* orthorhombic cesium lead bromide, -2.4% uniaxial strain along [010], other dimensions held: MGGAC photon energy at which the absorption coefficient reaches 10 μm⁻¹ 4.557 eV, R(589 nm) 10.86 %, n at 589 nm 1.983, extinction coefficient at 589 nm 0.000, n at 193 nm 1.905, extinction coefficient at 193 nm 1.306
* Sn3GeO8 (Pmmm), +1% biaxial strain in the (010) plane: PBEsol hole effective mass m_h* harmonically averaged over directions 1.571 m₀, energy difference ΔE with respect to the unstrained lattice 3.193 meV atom⁻¹, average in-plane normal stress (+ tensile, − compressive) 4.758 GPa